- a Si vacancy near the interface of SiO2 on Si(001) under 1.5% biaxial tension, 7.6 Å into the Si from interface 1, at a site bonded to 4 Si: DFT-HSE06 (remark: one site in one model; this method missed its lab check) effective correlation energy U (charge +1) 0.43 eV, effective correlation energy U (charge 0) 0.47 eV
- gas-phase reaction Al(N(CH3)2)2I → AlH(N(CH3)2)I + CH3NCH2: transition-state theory on CCSD(T)//PBE0-D3(BJ) with Lindemann falloff (remark: the same calculation in ωB97M-V missed its lab check on main-group rates) log10 of the rate constant in s⁻¹ (300 °C, in 100 Pa of N2) -2.8
- OH-terminated a-SiO₂, 4.1 OH/nm², etch step (*O)2SiF(OH) + HF(g) + HF(g) → (*O)SiF2(OH) + *OH + HF(g) (HF breaking the Si-O back bond, with a second HF as the proton's relay), initial first coordination shell of one Si: F at 1.59 Å and O at 1.59, 1.61, 1.63 Å, in-plane cell area 1.45 nm²: r2SCAN+rVV10 (remark: one patch of a glass that a learned potential made; one site of one small amorphous model; the reference surface relaxed to a lower form; the surface is metastable, as it has a lower form) zero-point correction to the activation barrier (from the adsorbed state) -0.08 eV, zero-point correction to the transition-state energy (relative to the separated reactants) 0.08 eV, zero-point correction to the co-adsorption energy of both molecules before reaction 0.15 eV, zero-point correction to the reaction energy (from the separated reactants to the separated products) 0.08 eV
- rutile TiO2 with 4 interstitial H and 1 Ti vacancy in 16 formula units, lowest arrangement found, stress-free, space group C2/m: r2SCAN+rVV10 (remark: not checked against measurements) share of O in the valence band edge 0.96, share of Ti in the conduction band edge 0.96
- 4H-SiC (P6₃mc, #186), N interstitial adjacent to P at the Si position, 4H polytype, charge +1, spin 1/2, on the quasi-cubic site of Si, about C1 symmetry, nucleus: C with 1 P at 1.80 Å and 3 Si at 1.88 to 1.93 Å, 2.72 Å from the atom with the most spin: DFT-HSE06 principal ¹³C hyperfine value (smallest in size) 14.9 MHz, principal ¹³C hyperfine value (middle in size) 15.0 MHz, principal ¹³C hyperfine value (largest in size) 24.7 MHz, core-polarization part of the isotropic ¹³C hyperfine coupling -2.69 MHz
- gaseous MoH⁻, quintet, anion of: molybdenum monohydride: r2SCAN-D4//ωB97X-D3(BJ) (remark: a ground state's spin is unsure) electronic energy of the septet relative to the quintet -0.05 eV
- CH₃CHCHCH₂* → CH₂CHCHCH₂* + H* on Rh(111): optB88-vdW//rev-vdW-DF2 (remark: not checked against measurements) reaction energy (each species adsorbed separately) -0.12 eV
- amorphous In-Ga-Zn oxide (In:Ga:Zn = 1:2:1), O atom (bonded to 1 In, 1 Ga and 2 Zn; 3.97 Å from the defect) at an O vacancy holding one H (charge +1; as H on metal; the missing O was bonded to 1 In, 1 Ga and 1 Zn; nearest metals Ga at 1.7 Å, Zn at 1.9 Å, In at 2.9 Å, Zn at 3.5 Å and Ga at 3.5 Å): DFT-r2SCAN (remark: such values missed their lab check; a learned potential made the glass; includes a lasting rearrangement of the glass) quadrupole coupling C_Q of ¹⁷O 2.61 MHz, field-gradient asymmetry η 0.27
- free pair of neutral aluminum and iridium atoms, ΔE = E_pair − ΣE_atom, lowest electronic state identified: scalar-relativistic r2SCAN (remark: not checked against measurements; lacks spin-orbit coupling, which matters here) interaction energy (0.9 Å apart) 179.3 eV, interaction energy (1 Å apart) 112.1 eV, interaction energy (1.1 Å apart) 70.06 eV, interaction energy (1.2 Å apart) 43.26 eV, interaction energy (1.3 Å apart) 26.40 eV, interaction energy (1.4 Å apart) 15.68 eV
- reaction CO* → C* + O* on Si-terminated C54-TiSi2(111) precovered with 13.2 Si per nm², slab cell with a surface area of 1.36 nm²: optB88-vdW//rev-vdW-DF2 (remark: not checked against measurements; the surface itself rearranges; the search may have missed a lower arrangement of the layer) reaction energy (each species adsorbed separately) -1.41 eV
- Al1 N1, La at the Al position, electrically neutral, 1x10^20 defects/cc: PBEsol (partly with r2SCAN force constants) + T-matrix and Boltzmann transport (remark: the same calculation in r2SCAN missed its lab check; from a small supercell, whose images affect the defect strongly) lattice thermal conductivity at 300 K (perpendicular to c) 97.6 W/(m K), lattice thermal conductivity at 300 K (along c) 101 W/(m K)
- HfO₂(-111) (monoclinic phase, bare surface), etch step Br2(g) → Br (on 1 Hf and 1 O) + Br (on 2 Hf) (Br2 breaking its Br-Br bond), 1.31 nm² slab cell: r2SCAN+rVV10 (remark: not checked against measurements; no saddle was found; the barrier from the intact adsorbed state is unknown) activation barrier (from the start of the path) 0.00 eV
- gas-phase reaction Al(OH)2 → Al(OH) + OH: ωB97M-V//PBE0-D3(BJ) (remark: not checked against measurements) bond dissociation enthalpy at 298 K 312.1 kJ/mol, Gibbs energy of reaction at 298 K and 1 bar 271 kJ/mol, Gibbs energy of reaction at 500 K and 1 bar 244 kJ/mol, Gibbs energy of reaction at 700 K and 1 bar 217 kJ/mol
- Co1 Si1 (P2₁3, #198), randomly located silicon vacancy defects (V_Si), defect concentration 6% on the Si sublattice, 3.1 per 100 sites overall, FM starting configuration: DFT-PBEsol mean size of an atom's magnetic moment 0.05 μB, largest size of an atom's magnetic moment 0.75 μB
- zinc-blende BAs, P at the B position, defect charge +2, concentration 1e20 cm⁻³, carrier-phonon scattering not included: r2SCAN + T-matrix and Boltzmann transport (remark: this method missed its lab check on dopants that give free carriers) mean phonon-defect scattering rate (1.5 THz) 0.062 ns⁻¹, mean phonon-defect scattering rate (2 THz) 0.23 ns⁻¹, mean phonon-defect scattering rate (3 THz) 2.0 ns⁻¹, mean phonon-defect scattering rate (4 THz) 25 ns⁻¹, mean phonon-defect scattering rate (6 THz) 39 ns⁻¹, mean phonon-defect scattering rate (8 THz) 15 ns⁻¹
- polar orthorhombic (Pca21) ZrO₂ with Sc on 12.5% of the cation sites and compensating vacancies on 3.12% of the O sites, no applied stress, random alloy modelled by one Zr₂₈Sc₄O₆₂ SQS, single-domain, axis convention: 1 the longest axis, 3 parallel to P on the fluorite-referenced branch: DFT-r2SCAN (remark: not checked against measurements; the polar phase is strongly distorted; functionals disagree widely) piezoelectric constant e33 -0.40 C/m²
- bare TiN(100) surface, reaction InCp → In* + C5H5* (InCp = (cyclopentadienyl)indium), lateral cell area 1.16 nm², under 10 Pa of gas: transition-state theory on optB88-vdW//r2SCAN+rVV10 (remark: r2SCAN+rVV10 missed its lab check on sticking probabilities; a lower path may exist; its electronic state is in doubt; the product can fall back, so it assumes a further step that takes 1 s) log10 of the net rate per site in s⁻¹, ignoring competing reactions (150 °C) 0.8, log10 of the net rate per site in s⁻¹, ignoring competing reactions (250 °C) -1.7, log10 of the net rate per site in s⁻¹, ignoring competing reactions (350 °C) -3.4, log10 of the net rate per site in s⁻¹, ignoring competing reactions (450 °C) -4.5
- F_O in amorphous In-Ga oxide (In:Ga = 1:2), charge -1, as a fluoride ion, with two electrons trapped near it, with F bonded to Ga at 2.13 Å, Ga at 2.16 Å, In at 2.23 Å: DFT-r2SCAN (remark: a learned potential made the glass) highest harmonic wavenumber of the defect's atoms, with the host held 315 cm-1, Bader charge of that F -0.82 e
- bare Si(100) p(2x2) slab with tilted dimers, one impact of a neutral 35 eV Ar atom, θi = 0° from the normal, aim point 0.1 Å off the topmost Si, impact parameter b = 0.10 Å (top Si) and 1.82 Å (Si, 1.4 Å deep), T_slab = 0 K: PBEsol on r2SCAN geometries (remark: not checked against measurements; one trajectory, not a mean) lasting energy change (of the relaxed slab and whatever left it, at rest, over the untouched slab and the free projectile) 3.24 eV
- CrB-type ZrAl (Cmcm), (110) top surface, current along [001], single crystal with fully diffuse surfaces: r2SCAN + a Boltzmann size-effect model (remark: not checked against measurements; its bulk resistivity comes from a calculation that missed its lab check) thin-film resistivity at 295 K (5 nm thick) 58.8 μΩ cm, thin-film resistivity at 295 K (10 nm thick) 50.5 μΩ cm, thin-film resistivity at 295 K (20 nm thick) 46.2 μΩ cm
- intact Zn–O bond near the amorphous Al₂O₃/amorphous InGa₃Zn₂O₈ interface, 0.5 Å into the amorphous InGa3Zn2O8 from interface 2, total charge 0, reaction: among the atoms of Zn-O + H2O, a step that breaks O-Al, Al-O and O-H and forms In-O, O-Al and O-H: HSE06 + transition-state theory with a kT/h prefactor (remark: one path at one site in one model; a more direct path may be much lower; not checked against measurements) log10 of the zero-point-corrected forward rate per second (at 125 °C) 7.4, log10 of the zero-point-corrected forward rate per second (at 400 °C) 9.9, log10 of the zero-point-corrected reverse rate per second (at 125 °C) 10.6, log10 of the zero-point-corrected reverse rate per second (at 400 °C) 11.8
- Mo(110) with one threefold-site O atom per two top-layer Mo atoms (2×1 periodicity), surface Mo atom (bonded to 2 O and 10 Mo, and to Cl of the adsorbate; 1.1 Å below the adsorbate-free surface's top heavy atom) beside intact adsorbed AlMe2Cl, adsorbed at an areal density of 0.89/nm²: RPBE ΔSCF on r2SCAN+rVV10 geometries (remark: its lab check passed, but had no case like this; at best metastable, as a reacted form is lower) core-level Mo 3d5/2 binding energy (from the Fermi level, calibrated to one measured line) 228.28 eV, core-level Mo 3d5/2 binding-energy shift (relative to the substrate's own line) 0.39 eV
- gaseous MoCp2F2, name: bis(cyclopentadienyl)difluoromolybdenum: r2SCAN-D4//ωB97X-D3(BJ) electronic energy of the triplet relative to the singlet 0.36 eV
- amorphous 1:1:2 indium-gallium-zinc oxide, Ga atom (bonded to 4 O; 3.50 Å from the defect) at interstitial H (charge -1; as H on metal; nearest metals Zn at 1.6 Å, Zn at 1.9 Å, Zn at 2.6 Å, Ga at 2.8 Å and Zn at 3.2 Å): DFT-r2SCAN (remark: such values missed their lab check; a learned potential made the glass; usually not the lowest form at this charge) quadrupole coupling C_Q of ⁷¹Ga -32.6 MHz, field-gradient asymmetry η 0.52
- AlMe2Cl adsorbed on fluorinated β-Ga2O3(010), with 2.9 terminal F and 8.7 bridging F per nm², coverage 0.73 per nm², reacted: split into AlCH3 (on F and O), CH3 (on Ga) and Cl (on Ga), 1 Al-C and 1 Al-Cl bonds opened: RPBE-D3//r2SCAN+rVV10 (remark: not checked against measurements; counts from the monomer, though the vapour can be largely dimers; the surface is metastable, as it has a lower form; other products may be lower) reactive adsorption energy from the gas (negative if exothermic) -2.74 eV
- gaseous As2, name: diarsenic: CCSD(T)//ωB97X-D3(BJ) vertical ionization energy 9.82 eV, adiabatic ionization energy 9.58 eV
- cyclo[CH(SiCl₃)CHCHCHCH]/RhSi(011) (MnP type, Si termination, axes b < a < c): rev-vdW-DF2 shortest bond from adsorbate C to surface Si 1.93 Å, shortest bond from adsorbate C to surface Rh 2.41 Å, longest Cl-Si bond length within the adsorbate 2.06 Å, Si-C bond length within the adsorbate 1.87 Å, longest C-C bond length within the adsorbate 1.57 Å
- the product complex of the gas-phase protolysis Co(CH2CHCH2)(CO)3 + HCl → CoCl(CO)3 + CH3CHCH2, singlet: r2SCAN-D4//ωB97X-D3(BJ) (remark: not checked against measurements) enthalpy at 298 K relative to the separated reactants -53.3 kJ/mol
- hydroxylated α-Al₂O₃(0001) surface (15.3 bridging OH nm⁻²), reaction O-H* + MoCl5 → O-MoCl4* + HCl (first ligand exchange), in-plane supercell area 1.37 nm²: rev-vdW-DF2//r2SCAN+rVV10 (remark: r2SCAN+rVV10 missed its lab check on barriers) activation barrier (from an intermediate) 0.55 eV, transition-state energy (relative to the separated reactants) -1.08 eV, reverse barrier (from an intermediate) 0.76 eV, overall barrier (largest rise from any state to a later one, desorption included) 0.75 eV
- bare Ir(111), F atom (bonded to Ir of the surface; one of 3 alike) of reacted SF6 (split into F3S (on Ir) and 3 × F (on Ir)), coverage 0.98 per nm²: r2SCAN ΔSCF on r2SCAN+rVV10 geometries (remark: not checked against measurements; other products may be lower) core-level F 1s binding-energy shift (relative to F bonded to S in gaseous SF6, after adding the adsorbate-free surface's work function) -7.36 eV, initial-state part of the F 1s shift (relative to F bonded to S in gaseous SF6, after adding the adsorbate-free surface's work function) -3.00 eV, final-state (screening) part of the F 1s shift (relative to F bonded to S in gaseous SF6, after adding the adsorbate-free surface's work function) -4.36 eV
- Hf1 O4 Zr1 (Cmmm, #65), As at the Hf position, Δμi = 0 for all elements, relative to the elemental phases: r2SCAN with HSE06 band edges (remark: not checked against measurements) formation energy with Fermi level in mid gap 8.61 eV, most stable charge with Fermi level in mid gap 1 e
- C1 Ta1 (Fm-3m, #225), (1 1 1) slab, C atom 1.12 Å below the topmost atom on the Ta-terminated side of a relaxed 15.5 Å thick (1×1) slab, other side C-terminated, cleaved between planes 1.29 Å apart: DFT-r2SCAN outward displacement from the bulk site 0.07 Å, lateral displacement from the bulk site 0.00 Å, Bader charge -1.99 e, shortest C-Ta distance 2.14 Å